DFT results

[HSE06 hybrid DFT] α-quartz SiO2, fluorine at the oxygen position complexed with carbon at the silicon position (F(O)–C(Si)), charge 0, spin 1/2, about C1 symmetry, nucleus: F with 1 Si at 1.58 Å, part of the defect, 2.85 Å from the atom with the most spin (remark: in a test radical the isotropic part was over 25% off the all-electron value): isotropic ¹⁹F hyperfine coupling constant = 20.3 MHz, anisotropic hf coupling A_aniso of ¹⁹F (A∥ = A_iso + 2A_aniso) = 2.32 MHz
[HSE06 hybrid DFT] 4H-SiC, phosphorus at the silicon position complexed with fluorine at the carbon position (P(Si)–F(C)), 4H polytype, charge +1, spin 1/2, on the hexagonal site of Si and the quasi-cubic site of C, about C1 symmetry, nucleus: F with 2 Si at 1.77 Å, part of the defect, 2.58 Å from the atom with the most spin (remark: in a test radical the isotropic part was over 25% off the all-electron value): isotropic ¹⁹F hyperfine coupling constant = 436 MHz, anisotropic hf coupling A_aniso of ¹⁹F (A∥ = A_iso + 2A_aniso) = 41.1 MHz
[DD-PBE0 on HSE06 geometries] monoclinic HfO2 (space group P21/c), F on O's site next to F on O's site, charge -1, spin 1/2, on the O site with 3 Hf at a mean 2.08 Å and the O site with 3 Hf at a mean 2.08 Å, about C1 symmetry, nucleus: F with 3 Hf at 2.23 to 2.33 Å, 1 F at 2.28 Å and 2 O at 2.53 to 2.54 Å, part of the defect, 2.23 Å from the atom with the most spin: isotropic ¹⁹F hyperfine coupling constant = 16.1 MHz, anisotropic hf coupling A_aniso of ¹⁹F (A∥ = A_iso + 2A_aniso) = 15.2 MHz, net spin within the atom's Voronoi cell = 0.019 electrons